Simulation summary

A neutral Sb atom on Si's site in clean P/Si(001)-2×1 (2.36 nm² cell) was studied in r2SCAN+rVV10 (remark: a carrier lies partly on the slab's underside; a state is metallic, and so sensitive to the k-mesh), where its change in the cell's outward dipole (with Sb in the fourth atomic layer (between the dimer rows), from the slab with Sb in the ninth atomic layer) equals -0.02 e Å and its change in the cell's outward dipole (with Sb in the sixth atomic layer, from the slab with Sb in the ninth atomic layer) equals -0.04 e Å.
Within a mean-field microkinetic model on rev-vdW-DF2 (worse than guessing on published processes), thermal atomic layer deposition of NiAl from nitrosyl(cyclopentadienyl)nickel, Al(CH3)3 and H2 (pulsed in that order) on NiAl(110) terminated by both Al and Ni (doses: 10 Pa for 2 s then 100 Pa for 10 s then 100 Pa for 10 s, with 5 s purges) (remark: this model missed its lab check; the model has no sink for the precursor's carbon, so any that stays limits growth; saturation is unsure, as dense layers rebuild the surface; no growth of NiAl, with solid Al2O3 favoured; that may be false, as this functional puts deposition too far uphill) is found to have a net Al atom uptake per ALD cycle at 200 °C of 0.0080 atoms/nm² and a net Ni atom uptake per ALD cycle at 200 °C of 0.00 atoms/nm².
An ordered monolayer of the alcohol C8H18O (R-OH → RO* + ½ H2, R = octyl) on bare Pt(111) substrate (5 molecules per nm², 1 per cell) was studied in optB88-vdW on rev-vdW-DF2 geometries (remark: not checked against measurements), where its reaction energy per molecule relative to the uncoated surface and gas-phase molecules (negative = favorable) equals -0.51 eV.
A Ga atom (bonded to 3 N at 2.00 to 2.01 Å; 0.0 Å from the defect's centre; 0.7 Å into the GaN from the interface) at a Ga dangling bond (backed by three N) (charge 0; spin moment 1 μB; 0.7 Å into the GaN from the interface) in a stack of SiO2 layer on the (1-100) surface of GaN was studied in PBEsol ΔSCF on HSE06 geometries (remark: atoms' shifts narrowly missed their lab check; one small model of the interface; the mean of any spin-split line), where its XPS binding-energy shift of Ga 2p from the same atom's defect-free value equals 0.06 eV.
Substitutional strontium in Ge (charge -2, Sr relaxed off the site, like an interstitial beside a vacancy, no free-carrier scattering) was studied in r2SCAN + T-matrix and Boltzmann transport (remark: this method missed its lab check on dopants that give free carriers; rough, as an atom is too loosely held to be harmonic), where its defect density threshold for 10% suppression of κph at room temperature equals 2.2e+18 cm^-3 and its defect density threshold for 50% suppression of κph at room temperature equals 4.1e+19 cm^-3.
Within harmonic transition-state theory on rev-vdW-DF2, the formation of HCOO* and H* from HCOOH* on the Ir(111) slab with EtCp preadsorbed at a surface density of 1.9 nm⁻² (1.61 nm² cell) (remark: this method missed its lab check on clean surfaces' barriers) is found to have a lg(k_fwd/s⁻¹) at 200 °C of 10.9, a lg(k_fwd/s⁻¹) at 300 °C of 11.0, a lg(k_fwd/s⁻¹) at 400 °C of 11.0 and a base-10 logarithm of the per-site reverse rate constant in s⁻¹ at 300 °C and unit coverages of 7.7.
Interstitial C paired with interstitial H in hexagonal Ru (space group P63/mmc) (96-site supercell, 4.26 Å apart, sharing no host neighbours, C beside 6 Ru, H beside 6 Ru) was studied in r2SCAN, where its relaxation volume difference ΔΩ_rel (pair minus sum of isolated defects) equals 0.0 Å³, its largest shift in position of any host atom equals 0.11 Å, its partial charge on carbon from Bader analysis equals -0.84 e, its minimum C-Ru distance equals 2.00 Å, its partial charge on hydrogen from Bader analysis equals -0.20 e and its minimum H-Ru distance equals 1.92 Å.
Within DD-r2SCAN, the tin–silicon complex (Sn_Ga–Si_As) in GaAs (in its lowest form at each charge) is found to have a lowest eigenvalue of the elastic dipole tensor in charge state 0 (positive for lattice expansion) of 4.4 eV, a median of the three elastic dipole tensor eigenvalues for the defect with charge 0 (positive when the crystal tends to expand) of 4.4 eV and a maximum eigenvalue of the elastic dipole tensor Pij for q = 0 (positive = expansive) of 4.7 eV.